First-principles data

[r²SCAN] La2Ta2O7F2 (C2/m), at 600 K: lattice thermal conductivity κL in the a direction = 2.3 W m⁻¹ K⁻¹, κ_lat (b axis) = 5.0 W m⁻¹ K⁻¹, phonon thermal conductivity parallel to c = 2.4 W m⁻¹ K⁻¹
[r²SCAN+rVV10] CrSb2S6 (C2/m), at 300 K (remark: metallic, and in good metals electrons carry most of the heat; the lattice part leaves out scattering by electrons, so may be too high): phonon thermal conductivity = 7.1 W m⁻¹ K⁻¹, lattice thermal conductivity without isotope scattering = 7.1 W m⁻¹ K⁻¹, κ_lat (grain size 100 nm) = 4.1 W m⁻¹ K⁻¹, thermal diffusivity of the lattice = 4.1 mm²/s, ρc_v = 1.73 MJ/(m³ K), anharmonic phonon linewidth as a percentage of phonon frequency (weighted by heat capacity) = 1.6
[r²SCAN+rVV10] Al2EuSe4 (Cccm), 300 K: phonon thermal conductivity = 2.4 W m⁻¹ K⁻¹, lattice thermal conductivity without isotope scattering = 2.5 W m⁻¹ K⁻¹, κ_lat (grain size 100 nm) = 1.8 W m⁻¹ K⁻¹, thermal diffusivity of the lattice = 1.6 mm²/s, ρc_v = 1.47 MJ/(m³ K), anharmonic phonon linewidth as a percentage of phonon frequency (weighted by heat capacity) = 1.4
[r²SCAN+rVV10] Bi2SrO4 (C2/m), 300 K: lattice thermal conductivity κL in the a direction = 0.92 W m⁻¹ K⁻¹, κ_lat (b axis) = 5.0 W m⁻¹ K⁻¹, phonon thermal conductivity parallel to c = 1.6 W m⁻¹ K⁻¹
[r²SCAN+rVV10] Ga2NiS4 (P-3m1), 600 K: phonon thermal conductivity = 8.4 W m⁻¹ K⁻¹, lattice thermal conductivity without isotope scattering = 8.5 W m⁻¹ K⁻¹, κ_lat (grain size 100 nm) = 5.3 W m⁻¹ K⁻¹, thermal diffusivity of the lattice = 4.1 mm²/s, ρc_v = 2.07 MJ/(m³ K), anharmonic phonon linewidth as a percentage of phonon frequency (weighted by heat capacity) = 1.9
[r²SCAN] CuGdO3 (Pnma), 600 K: phonon thermal conductivity = 4.5 W m⁻¹ K⁻¹, lattice thermal conductivity without isotope scattering = 4.5 W m⁻¹ K⁻¹, κ_lat (grain size 100 nm) = 3.4 W m⁻¹ K⁻¹, thermal diffusivity of the lattice = 1.3 mm²/s, ρc_v = 3.34 MJ/(m³ K), anharmonic phonon linewidth as a percentage of phonon frequency (weighted by heat capacity) = 3.0
[r²SCAN] MgB2C2 (Pnnm), 600 K: phonon thermal conductivity = 30 W m⁻¹ K⁻¹, lattice thermal conductivity without isotope scattering = 33 W m⁻¹ K⁻¹, κ_lat (grain size 100 nm) = 25 W m⁻¹ K⁻¹, thermal diffusivity of the lattice = 8.4 mm²/s, ρc_v = 3.57 MJ/(m³ K), anharmonic phonon linewidth as a percentage of phonon frequency (weighted by heat capacity) = 1.7
[r²SCAN] Hf2MgO5 (Cmcm), 300 K: phonon thermal conductivity = 11 W m⁻¹ K⁻¹, lattice thermal conductivity without isotope scattering = 11 W m⁻¹ K⁻¹, κ_lat (grain size 100 nm) = 5.4 W m⁻¹ K⁻¹, thermal diffusivity of the lattice = 4.7 mm²/s, ρc_v = 2.39 MJ/(m³ K), anharmonic phonon linewidth as a percentage of phonon frequency (weighted by heat capacity) = 2.3